Simulation summary

An ordered monolayer of the aminosilane C14H16F17NSi (O-H* + R-SiMe2(NMe2) → O-SiMe2R* + HNMe2, R = 1H,1H,2H,2H-perfluorodecyl) on hydroxylated rutile SnO2(110), with 4.7 terminal OH and 4.7 bridging OH per nm² (Γ = 3.11 molecules nm⁻², 2/cell) was studied in rev-vdW-DF2 (remark: this kind of calculation missed its lab check; sensitive to the slab's thickness; such changes were mostly too negative), where its WF shift vs. uncoated substrate (flat-band vacuum-level step) equals 0.92 eV. Within BEEF-vdW on rev-vdW-DF2 geometries, an ordered monolayer of the amine C10H6F17N (R-NH2 → RNH2*, R = 1H,1H,2H,2H-perfluorodecyl) on clean Rh(111) single-crystal surface (Γ = 2.3 molecules nm⁻², 1/cell) (remark: this kind of calculation missed its lab check; such changes were mostly too negative) is found to have a ΔΦ of -1.12 eV. Within BEEF-vdW on rev-vdW-DF2 geometries, an ordered monolayer of the sulfonic acid C6H6O3S (R-SO3H → RSO3* + H*, R = phenyl, H* on a surface anion) on uncovered β-Ga2O3 (010) surface (Γ = 2.91 molecules nm⁻², 2/cell) (remark: this kind of calculation missed its lab check; such changes were mostly too negative) is found to have a WF shift vs. uncoated substrate (flat-band vacuum-level step) of -0.79 eV. An ordered monolayer of the carboxylic acid C5H10O2 (R-COOH → RCOO* + H*, R = butyl, H* on a surface anion) on bare Cu2O(111) (4.84 molecules per nm², 3 per cell) was studied in rev-vdW-DF2 (remark: this kind of calculation missed its lab check; such changes were mostly too negative; a non-stoichiometric surface may be more stable; not every molecule is bonded to the surface; protons moved, so the layer isn't quite the equation's product; includes a rearrangement of the surface), where its WF shift vs. uncoated substrate (flat-band vacuum-level step) equals -1.56 eV. An ordered monolayer of the thiol C6HF5S (R-SH → RS* + ½ H2, R = pentafluorophenyl) on bare Ta(110) (3.72 molecules per nm², 2 per cell) was studied in rev-vdW-DF2 (remark: this kind of calculation missed its lab check; such changes were mostly too negative; a packing with broken molecules is lower, so the layer may not last), where its ΔΦ equals -0.30 eV. An ordered monolayer of the alcohol C10H5F17O (R-OH → RO* + ½ H2, R = 1H,1H,2H,2H-perfluorodecyl) on pristine RuAl(110) (Γ = 2.28 molecules nm⁻², 2/cell) was studied in rev-vdW-DF2 (remark: this kind of calculation missed its lab check; r2SCAN+rVV10's magnetism here may be an artefact; such changes were mostly too negative), where its ΔΦ equals -0.80 eV. Within r²SCAN+rVV10 on rev-vdW-DF2 geometries, an ordered monolayer of C6H6O (R-OH → RO* + H*, R = phenyl, H* on a surface anion) on clean h-La2O3(0001) surface (Γ = 3.74 molecules nm⁻², 2/cell) (remark: this kind of calculation missed its lab check; such changes were mostly too negative; includes a rearrangement of the surface) is found to have a WF shift vs. uncoated substrate (flat-band vacuum-level step) of -0.66 eV. An ordered monolayer of the phosphonic acid C18H39O3P (R-PO(OH)2 → RPO3H* + ½ H2, R = octadecyl) on clean Al(111) single-crystal surface (Γ = 4.84 molecules nm⁻², 1/cell) was studied in rev-vdW-DF2 (remark: this kind of calculation missed its lab check; such changes were mostly too negative; a thicker slab binds a little more weakly), where its ΔΦ equals -2.10 eV. Within rev-vdW-DF2, an ordered monolayer of the thiol C11H24S (R-SH → RS* + ½ H2, R = undecyl) on clean Ir(111) single-crystal surface (Γ = 5.24 molecules nm⁻², 1/cell) (remark: this kind of calculation missed its lab check; such changes were mostly too negative) is found to have a ΔΦ of -2.38 eV. Within r²SCAN+rVV10 on rev-vdW-DF2 geometries, an ordered monolayer of the phosphonic acid C11H26NO3P (R-PO(OH)2 → RPO3H* + ½ H2, R = 11-aminoundecyl) on bare W(110) (4.72 molecules per nm², 1 per cell) (remark: this kind of calculation missed its lab check; such changes were mostly too negative; its size may be too small, as electrons may leak into the layer) is found to have a ΔΦ of -3.55 eV. Within r²SCAN+rVV10 on rev-vdW-DF2 geometries, an ordered monolayer of the thiol C7H8S (R-SH → RS* + H*, R = benzyl, H* on a surface anion) on pristine GaN(10-10) (Γ = 4.06 molecules nm⁻², 2/cell) (remark: this kind of calculation missed its lab check; such changes were mostly too negative) is found to have a WF shift vs. uncoated substrate (flat-band vacuum-level step) of -0.85 eV. Within rev-vdW-DF2, an ordered monolayer of the phosphonic acid C12H27O3P (R-PO(OH)2 → RPO3* + H2, R = dodecyl) on pristine NiAl(110) (Γ = 3.46 molecules nm⁻², 2/cell) (remark: this kind of calculation missed its lab check; such changes were mostly too negative; the molecules pull a cation off the surface, and may etch it) is found to have a ΔΦ of -1.31 eV.